interstitial F in amorphous InGaZnO4 of low density (5.53 g/cm³), at a site where it rests at charge -1 as a fluoride ion, with F bonded to Zn at 1.96 Å, Zn at 2.09 Å, Zn at 2.18 Å, Fermi level at the conduction band minimum, against ½F2 by HSE (remark: a learned potential made the glass; not checked against measurements; one site in one model; includes a lasting rearrangement of the glass) -> formation energy at charge -1 -3.64 eV
Al adatom on RhAl(111) (CsCl prototype, Al-terminated), without reconstruction, thermodynamically most stable termination by RPBE (remark: the same calculation in r2SCAN missed its lab check on pure metals' adatoms; this ideal face wouldn't be stable in equilibrium) -> migration barrier 0.86 eV
the reaction SiH2I* → SiH2* + I* on Si/Ti-terminated C54-TiSi2(131) (axes a < b < c) by harmonic transition-state theory on RPBE//rev-vdW-DF2 (remark: no saddle was found on the path) -> log10 kb (s⁻¹ per site, unit coverages) at 300 °C 6.3
a shorted capacitor of wurtzite Al0.67Sc0.33N (0001) between Pt(111) electrodes, 8 cation planes thick, ordered alloy with zigzag chains of the rarer cation, at +1% biaxial strain, fcc Pt strained to fit the film, abrupt single-domain model by PBEsol on r2SCAN+rVV10 geometries (remark: the same calculation in r2SCAN+rVV10 missed its lab check; includes any change in the interface's bonding) -> ferroelectric modulation of the electron barrier height (polarisation away from minus towards the electrode) -0.19 eV
amorphous HfO2 with 6.7 OH per nm², reaction O-H* + HfCp2Me2 → O-Hf(C5H5)2Me* + CH4 (HfCp2Me2 = bis(cyclopentadienyl)dimethylhafnium) at a full inhibitor layer of (dimethylamino)trimethylsilane (bound by SiMe3(NMe2) + H* → SiC3H9* + C2H7N; 2.5 per nm²), 1.19 nm² cell, gas at 10 Pa by transition-state theory on HSE06-D3(BJ)//r2SCAN+rVV10 (remark: not checked against measurements; one patch of a glass that a learned potential made; with estimated vibrations) -> Arrhenius parameter Ea for the rate constant from the adsorbed state at 250 °C 2.15 eV, common logarithm of the forward reaction rate coefficient (per second, from the adsorbed state) at 250 °C -9.5, log10 of the rate constant of the reverse reaction in s⁻¹ at 250 °C -10.7, activation energy from the local Arrhenius slope for gaseous product desorption at 250 °C 0.05 eV, log10 of the rate coefficient for desorption of the gaseous product in s⁻¹ at 250 °C 12.4, log10 of the fraction of impinging molecules that react at 250 °C -20.0
dehydrated amorphous SiO₂ with strained, exposed Si sites and 1.4 free OH/nm², O atom (in C2H3O2; bonded to C) of reacted acetic acid (split into C2H3O2 (on Si) and H (on O)), at a coverage of 0.69/nm² by HSE06 ΔSCF on r2SCAN+rVV10 geometries (remark: not checked against measurements; one small patch, and a learned potential made the glass; the surface is metastable, as it has a lower form; other products may be lower) -> ΔBE(O 1s) vs. O bonded to C in AcOH(g) -0.04 eV
w-AlN:Sc with Sc at 27.1% of cation sites, (0001) film, -1% biaxial strain, one Al₃₅Sc₁₃N₄₈ SQS, lowest-barrier unconstrained switching path found, 48 f.u. by r²SCAN (remark: not checked against measurements) -> polarisation switching barrier 78.7 meV per formula unit
Mo(110) with one threefold-site O atom per two top-layer Mo atoms (2×1 periodicity), surface Mo atom (bonded to O, H and 10 Mo; 1.1 Å below the adsorbate-free surface's top heavy atom) beside intact adsorbed B2H6, at a coverage of 0.89/nm² by r2SCAN+rVV10 (remark: at best metastable, as a reacted form is lower) -> Mo–O bond length 2.07 Å, Mo–H bond length 2.14 Å, minimum Mo–Mo bond length 2.60 Å, longest Mo–Mo bond length 3.21 Å
bare (0001) face of cobalt, HfCl4 adsorbed on a full inhibitor layer of aniline (bound by aniline → C6H6N* + ½ H2; 2.0 per nm²), surface cell area 1.47 nm² by transition-state theory on rev-vdW-DF2//r2SCAN+rVV10 (remark: not checked against measurements; the inhibitors move aside, over an unknown barrier; with estimated vibrations) -> Arrhenius desorption activation energy of the intact molecule at 250 °C 1.73 eV, decadic logarithm of the molecular desorption rate constant in s⁻¹ at 150 °C -3.1, decadic logarithm of the molecular desorption rate constant in s⁻¹ at 250 °C 0.9, decadic logarithm of the molecular desorption rate constant in s⁻¹ at 350 °C 3.5
the aqueous cleavage of the Ge-O bond of GeH3-OH by HF2⁻, 3 further explicit waters, etchant at 1 mol/L, associative path by PBE0-D3(BJ)/SMD//B3LYP-D4 (remark: this method missed its lab check; no saddle was found, so a constrained structure stands in for it) -> Gibbs free energy of the first transition state (Ge-F bond formation and H transfer) relative to the separated reactants at 25 °C 57.0 kJ/mol, G_rel(TS2) at 25 °C (Ge–O bond rupture, isolated reactants = 0) 32.5 kJ/mol
Co(CO)₃(NO)/Si₂Cl₆/H₂ thermal ALD of CoSi₂ (dosed in that order) on Si-terminated CoSi₂(111), doses: 10 Pa for 2 s then 100 Pa for 10 s then 100 Pa for 10 s, with 5 s purges by a mean-field microkinetic model on optB88-vdW//rev-vdW-DF2 (worse than guessing on published processes) (remark: this model missed its lab check; the model has no sink for the precursor's carbon, so any that stays limits growth; no growth of CoSi2, with solid Si3N4 favoured; that may be false, as this functional puts deposition too far uphill) -> net Co growth per cycle at 100 °C 0.00 atoms/nm², net Si growth per cycle at 100 °C 0.00 atoms/nm²
the gas-phase dissociation Al(hfac) → Al + hfac, hfac: hexafluoroacetylacetonato by PBE0-D3(BJ)//ωB97X-D3(BJ) (remark: not checked against measurements) -> 0 K bond dissociation energy 5.17 eV